Calculated properties

We ran r2SCAN meta-GGA on tetragonal Ti2TcBe (space group P4/mmm) and found that its mean atomic volume is 13.9 Å³/atom.